Calculated properties

1. VReS3Te (#156): optB88-vdW net magnetic moment 0.12 μB/atom
2. TiMnF6 (#225), +2% uniaxial strain along [111], other dimensions held: r2SCAN net magnetic moment 0.62 μB/atom
3. VMoF6 (R-3), +1.5% uniaxial strain along [11-20]: r2SCAN net magnetic moment 0.62 μB/atom
4. AlMn (#221), -1% biaxial strain in the (111) plane: TPSS net magnetic moment 1.46 μB/atom